{"formula": "pristine Ir(111)", "case": "surface Ir atom (bonded to 9 Ir, and to O of the adsorbate; 0.1 Å above the adsorbate-free surface's top heavy atom) beside the adsorbed product of the step MoO2Cl* → MoO2* + Cl* (earlier: MoO2Cl2 dissociates at its bond to Cl), coverage 0.98 per nm²", "xc": "r²SCAN ΔSCF on r²SCAN+rVV10 geometries", "remark": "its lab check passed, but had no case like this; the product may have lower forms", "Ir 4f7/2 binding energy (referenced to the Fermi level, calibrated to one measured line) [eV]": 60.72, "Ir 4f7/2 CLS relative to the substrate component [eV]": -0.09, "Ir 4f7/2 XPS shift due to initial-state effects, measured from the substrate's own peak [eV]": -0.11, "final-state (screening) contribution to the Ir 4f7/2 binding energy shift from the substrate line [eV]": 0.02}